DFT results

| Compound | Symmetry | Method | Remark | Result |
|---|---|---|---|---|
| Y2HgS4 | Fd-3m | r2SCAN+rVV10 | - | distance to the next valence band 0.00 eV |
| ZnBeSe2 | P-4m2 | r2SCAN shifted to the HSE06 gap | - | refractive index at long wavelengths 2.41; electronic permittivity 5.79; refractive index at 589 nm 2.51; birefringence at long wavelengths 0.025; birefringence at 589 nm 0.026; Abbe number 18 |
| Sc3SeS2 | Immm | r2SCAN meta-GGA | metallic, and in good metals electrons carry most of the heat | bulk over shear modulus 1.83; longitudinal sound speed 6.43 km/s; transverse sound speed 3.62 km/s; mean sound speed 4.03 km/s; Debye temperature 453 K; minimum lattice thermal conductivity 1.1 W/(m K) |
| Sr3Pd6In2 | Im-3m | r2SCAN meta-GGA | - | mean Bader basin volume (Sr) 20.9 Å³; mean Bader basin volume (Pd) 22.2 Å³; mean Bader basin volume (In) 24.1 Å³ |
| CaAgBiS3 | P21/m | r2SCAN meta-GGA | - | bulk modulus 48 GPa |
| Ni7Pt5 | P2 | r2SCAN meta-GGA | - | elastic constant (C11) 344 GPa; elastic constant (C12) 158 GPa; elastic constant (C13) 140 GPa; elastic constant (C22) 354 GPa; elastic constant (C23) 138 GPa; elastic constant (C33) 391 GPa |
| NaFeCl14 | P1 | r2SCAN+rVV10 | - | volume 26 Å³ per atom |
| Li2PtGa | F-43m | r2SCAN meta-GGA | - | states at the Fermi level 0.33 per eV per atom |
| La8CuZn2 | C2/m | r2SCAN meta-GGA | - | electrons per atom (filled shells, La 5d) 2.4; band centre from the Fermi level (filled shells, La 5d) -1.15 eV; electrons per atom (filled shells, La 4f) 0.1; band centre from the Fermi level (filled shells, La 4f) -0.79 eV; electrons per atom (filled shells, Cu 3d) 9.7; band centre from the Fermi level (filled shells, Cu 3d) -3.17 eV |
| Ta2Mn3Ge | P63/mmc | r2SCAN meta-GGA | - | electrons per atom (filled shells, Ge 4p) 3.2; band centre from the Fermi level (filled shells, Ge 4p) -4.20 eV |
| RbNaMgTe2 | I-4m2 | r2SCAN+rVV10 | - | energy above hull 44 meV/atom; cohesive energy 2.89 eV/atom; density 3.76 g/cm³; formation energy with spin-orbit coupling -1.123 eV/atom |
| Rb3AcPu2O9 | P-3m1 | r2SCAN meta-GGA | - | magnetic moment 0.0 μB per atom |
| Ba3AlSe4Cl | Pnma | HSE06 hybrid DFT | - | theoretical least direct gap 3.91 eV; theoretical band gap with spin-orbit coupling 3.77 eV |
| MnMoN2 | Pbcm | r2SCAN meta-GGA | - | formation energy -0.6 eV per atom |
| LaCuAl4Ge2 | R-3m | r2SCAN meta-GGA | - | wavelength (dip in reflectance) 410 nm; reflectance (dip in reflectance) 47 % |
| Ac2HgOsO8 | C2/m | r2SCAN meta-GGA | - | field gradient Vzz (Ac) -28.0 ×10²¹ V/m²; field gradient's asymmetry (Ac) 0.97 |
| Cs3UBr6 | P21/c | r2SCAN+U | - | nearest neighbours (U–Br) 2.92 Å; nearest neighbours (Cs–Br) 3.54 Å |
| Hf5Mn4Co | P4/mmm | r2SCAN + SOC | - | magnetic anisotropy constant 10.5 MJ/m³; magnetic anisotropy energy 3.6 meV per magnetic atom; magnetic anisotropy field 70 T; magnetic hardness parameter 9.68; bound on the energy product 28 kJ/m³; spin magnetisation 0.37 T |
| ScMgNi2 | P4/mmm | r2SCAN meta-GGA | - | wavelength (dip in reflectance) 520 nm; reflectance (dip in reflectance) 39 % |
| Nb4V2C3As3 | C2/c | r2SCAN meta-GGA | - | nearest neighbours (V–C) 2.11 Å; nearest neighbours (Nb–C) 2.20 Å; nearest neighbours (V–As) 2.60 Å |
| Ba2PrNbO6 | P21/c | r2SCAN meta-GGA | - | electrons per atom (filled shells, O 2p) 5.0; band centre from the valence band top (filled shells, O 2p) -1.47 eV |
| AgRh(SO4)2 | C2/m | r2SCAN meta-GGA | - | electron density of states mass 5.3 m_e; effective density of conduction states at 300 K 3e+20 per cm³; distance to the next conduction band 0.47 eV; hole mass 2.4 m_e; hole density of states mass 5.0 m_e; effective density of valence states at 300 K 2.8e+20 per cm³ |
| FeNi9Si2 | P4/mmm | r2SCAN meta-GGA | - | states at the Fermi level 0.46 per eV per atom |
| K3Sr2USe6 | C2/m | r2SCAN+rVV10 | - | mean Bader charge (K) 0.80 e; mean Bader charge (Sr) 1.50 e; mean Bader charge (U) 2.05 e; mean Bader charge (Se) -1.24 e |